First-principles data

r2SCAN+rVV10 predicts that B2H6 adsorbed on bare α-quartz SiO2(0001), closed by siloxane bridges (coverage 0.70 per nm², intact) has a d_min(B_ads···O_surf), nonbonded of 3.10 angstrom and a largest adsorption-induced change in B-H bond length of 0.004 angstrom.

r2SCAN+rVV10 gives BF3 adsorbed on TiN(111) with O occupying all sites of the next N layer (adsorbed without dissociation, 1.08/nm²) (remark: an idealized termination) a d_min(B_ads···O_surf), nonbonded of 2.38 angstrom and a largest adsorption-induced change in B-F bond length of 0.006 angstrom.